First-principles data

* diphosphorus triselenide (P$_2$Se$_3$), 2D sheet, uniaxial strain ε$_{yy}$ = -1%, y in-plane and ⊥ shortest lattice vector: DFT-PBEsol in-plane lateral strain 1.056 %
* cadmium mercury vanadium oxide CdHgV$_4$O$_8$ (No. 216): DFT-PBE (remark: not the ground state) magnetic moment per atom 0.6 Bohr magnetons per atom